InGaZnO4 in the amorphous state, Zn atom (bonded to 3 O; to 4 O without the defect; 2.56 Å from the defect) at an O vacancy (charge 0; the missing O was bonded to 2 In and 1 Zn; nearest metals In at 1.7 Å, In at 2.0 Å, Zn at 2.6 Å, Ga at 3.4 Å and Ga at 3.7 Å) by HSE06 on r²SCAN geometries (remark: such values missed their lab check; a learned potential made the glass) => quadrupole coupling C_Q of ⁶⁷Zn 52.3 MHz
amorphous In-Ga-Zn oxide (In:Ga:Zn = 1:1:2), Zn atom (bonded to 4 O; 3.85 Å from the defect) at an O vacancy holding two H (charge 0; as two H on metals; the missing O was bonded to 2 In and 2 Zn; nearest metals Zn at 2.1 Å, Zn at 2.2 Å, In at 2.2 Å, In at 2.5 Å and Zn at 3.5 Å) by HSE06 on r²SCAN geometries (remark: such values missed their lab check; a learned potential made the glass) => quadrupole coupling C_Q of ⁶⁷Zn 19.3 MHz
non-crystalline In–Ga–Zn oxide with [In]:[Ga]:[Zn] = 3:1:2, Zn atom (bonded to 4 O; 3.97 Å from the defect) at interstitial H (charge -1; as a hydroxyl; nearest metals Zn at 2.2 Å, In at 2.5 Å, In at 2.7 Å, Ga at 3.3 Å and Ga at 3.3 Å) by HSE06 on r²SCAN geometries (remark: such values missed their lab check; a learned potential made the glass; the structure isn't a minimum in HSE06; it may ionize in a larger cell; metals trap two of the electrons, and in HSE06 such forms are almost never as stable as charge +1; includes a lasting rearrangement of the glass) => quadrupole coupling C_Q of ⁶⁷Zn 23.0 MHz
non-crystalline In–Ga–Zn oxide with [In]:[Ga]:[Zn] = 1:3:2, Zn atom (bonded to 4 O; 3.84 Å from the defect) at interstitial H (charge -1; as a hydroxyl; nearest metals Ga at 2.4 Å, Zn at 2.6 Å, In at 3.0 Å, Ga at 3.1 Å and Zn at 3.3 Å) by LAK on r²SCAN geometries (remark: such values missed their lab check; a learned potential made the glass; metals trap two of the electrons, and in HSE06 such forms are almost never as stable as charge +1; includes a lasting rearrangement of the glass) => quadrupole coupling C_Q of ⁶⁷Zn 21.4 MHz
amorphous In-Ga-Zn oxide (In:Ga:Zn = 1:3:6), Zn atom (bonded to 5 O; 3.83 Å from the defect) at an O vacancy holding one H (charge +1; as H on metal; the missing O was bonded to 2 Ga and 2 Zn; nearest metals Ga at 1.9 Å, Zn at 2.1 Å, Zn at 2.5 Å, Ga at 3.0 Å and Zn at 3.1 Å) by HSE06 on r²SCAN geometries (remark: such values missed their lab check; a learned potential made the glass) => quadrupole coupling C_Q of ⁶⁷Zn -25.8 MHz
non-crystalline In–Ga–Zn oxide with [In]:[Ga]:[Zn] = 5:1:3, Zn atom (bonded to 5 O; 3.97 Å from the defect) at interstitial H (charge -1; as a hydroxyl; nearest metals Zn at 2.4 Å, In at 2.6 Å, Zn at 2.6 Å, In at 2.7 Å and Zn at 2.9 Å) by HSE06 on r²SCAN geometries (remark: such values missed their lab check; a learned potential made the glass; it may ionize in a larger cell; metals trap two of the electrons, and in HSE06 such forms are almost never as stable as charge +1; includes a lasting rearrangement of the glass) => quadrupole coupling C_Q of ⁶⁷Zn -13.1 MHz
amorphous indium-zinc oxide (1:3 In:Zn), Zn atom (bonded to 4 O; 3.27 Å from the defect) at an O vacancy (charge 0; the missing O was bonded to 2 In and 2 Zn; nearest metals In at 1.4 Å, Zn at 2.1 Å, In at 2.7 Å, Zn at 3.2 Å and Zn at 3.3 Å) by r²SCAN (remark: such values missed their lab check; a learned potential made the glass; includes a lasting rearrangement of the glass) => quadrupole coupling C_Q of ⁶⁷Zn -25.7 MHz, field-gradient asymmetry η 0.53
non-crystalline In–Ga–Zn oxide with [In]:[Ga]:[Zn] = 1:1:4, Zn atom (bonded to 4 O at 1.98 to 2.05 Å), pristine, quenched model 4 by HSE06 on r²SCAN geometries (remark: such values missed their lab check; a learned potential made the glass) => quadrupole coupling C_Q of ⁶⁷Zn 19.6 MHz
amorphous gallium-zinc oxide (1:5 Ga:Zn), Zn atom (bonded to 4 O; 3.84 Å from the defect) (the higher in coupling of 2 such) at an O vacancy holding two H (charge +2; as one H on metal and a hydroxyl; the missing O was bonded to 4 Zn; nearest metals Zn at 2.1 Å, Zn at 2.2 Å, Zn at 2.3 Å, Zn at 2.8 Å and Zn at 3.7 Å) by HSE06 on r²SCAN geometries (remark: such values missed their lab check; a learned potential made the glass; the sign means little, as η is near 1) => quadrupole coupling C_Q of ⁶⁷Zn 30.5 MHz
amorphous In-Ga-Zn oxide (In:Ga:Zn = 3:2:1), Zn atom (bonded to 4 O at 1.92 to 2.16 Å), defect-free, quenched sample 1 by LAK on r²SCAN geometries (remark: such values missed their lab check; a learned potential made the glass) => quadrupole coupling C_Q of ⁶⁷Zn 33.6 MHz
non-crystalline In–Ga–Zn oxide with [In]:[Ga]:[Zn] = 2:1:2, Zn atom (bonded to 4 O; 2.40 Å from the defect) at interstitial H (charge -1; as a hydroxyl; nearest metals Zn at 2.4 Å, In at 2.5 Å, Zn at 2.7 Å, Zn at 2.7 Å and In at 2.9 Å) by HSE06 on r²SCAN geometries (remark: such values missed their lab check; a learned potential made the glass; metals trap two of the electrons, and in HSE06 such forms are almost never as stable as charge +1; includes a lasting rearrangement of the glass; the sign means little, as η is near 1) => quadrupole coupling C_Q of ⁶⁷Zn -16.8 MHz
non-crystalline In–Ga–Zn oxide with [In]:[Ga]:[Zn] = 5:1:6, Zn atom (bonded to 5 O; to 4 O without the defect; 2.34 Å from the defect) at an O vacancy holding one H (charge -1; as H on metal; the missing O was bonded to 2 In and 2 Zn; nearest metals Zn at 1.8 Å, In at 2.0 Å, Zn at 2.3 Å, In at 2.7 Å and In at 3.7 Å) by r²SCAN (remark: such values missed their lab check; a learned potential made the glass; it may ionize in a larger cell; metals trap two of the electrons, and in HSE06 such forms are almost never as stable as charge +1) => quadrupole coupling C_Q of ⁶⁷Zn 33.5 MHz, field-gradient asymmetry η 0.29
amorphous In-Zn oxide (In:Zn = 1:2), Zn atom (bonded to 4 O; 3.57 Å from the defect) at an O vacancy holding two H (charge +2; as one H on metal and a hydroxyl; the missing O was bonded to 2 In and 2 Zn; nearest metals Zn at 2.0 Å, In at 2.1 Å, In at 2.6 Å, Zn at 3.0 Å and Zn at 3.0 Å) by HSE06 on r²SCAN geometries (remark: such values missed their lab check; a learned potential made the glass) => quadrupole coupling C_Q of ⁶⁷Zn 23.2 MHz
non-crystalline In–Ga–Zn oxide with [In]:[Ga]:[Zn] = 4:2:3, Zn atom (bonded to 4 O; 2.47 Å from the defect) at interstitial H (charge -1; as a hydroxyl; nearest metals Zn at 2.5 Å, Zn at 2.5 Å, In at 2.6 Å, In at 2.9 Å and In at 3.0 Å) by HSE06 on r²SCAN geometries (remark: such values missed their lab check; a learned potential made the glass; it may ionize in a larger cell; metals trap two of the electrons, and in HSE06 such forms are almost never as stable as charge +1) => quadrupole coupling C_Q of ⁶⁷Zn -15.8 MHz
amorphous In-Ga-Zn oxide (In:Ga:Zn = 2:2:1), Zn atom (bonded to 4 O; 2.32 Å from the defect) at interstitial H (charge +1; as a hydroxyl; nearest metals Zn at 2.3 Å, In at 2.5 Å, Zn at 2.6 Å, In at 2.6 Å and In at 2.8 Å) by r²SCAN (remark: such values missed their lab check; a learned potential made the glass) => quadrupole coupling C_Q of ⁶⁷Zn 16.8 MHz, field-gradient asymmetry η 0.51
amorphous indium-zinc oxide (1:5 In:Zn), Zn atom (neighbours O at 1.89, 1.96 and 2.00 Å; H at 1.71 Å; nearest metal Zn at 2.77 Å; 1.71 Å from the defect) at an O vacancy holding one H (charge +1; as H on metal; the missing O was bonded to 1 In and 3 Zn; nearest metals Zn at 1.9 Å, Zn at 2.0 Å, In at 2.4 Å, Zn at 2.8 Å and Zn at 3.1 Å) by LAK on r²SCAN geometries (remark: such values missed their lab check; a learned potential made the glass) => quadrupole coupling C_Q of ⁶⁷Zn -14.5 MHz, field-gradient asymmetry η 0.65